Calculated properties

bulk Janus 3R-molybdenum sulfide selenide, hole carriers
functional: HSE06 with spin–orbit coupling
Seebeck coefficient at 600 K (doping 1e+18 per cm³): 550 μV/K
Seebeck coefficient at 600 K (doping 1e+19 per cm³): 353 μV/K
Seebeck coefficient at 600 K (doping 1e+20 per cm³): 168 μV/K
Seebeck coefficient at 600 K (doping 1e+21 per cm³): 60 μV/K

CaV4O9 (space group P4/n), at 300 K
functional: r2SCAN+U
lattice thermal conductivity: 8.4 W/(m K)
isotopically pure lattice thermal conductivity: 8.4 W/(m K)
lattice thermal conductivity in 100 nm grains: 5.4 W/(m K)
lattice thermal diffusivity: 3.4 mm²/s
isochoric heat capacity: 2.45 MJ/(m³ K)
heat capacity weighted anharmonic linewidth percent of frequency: 1.1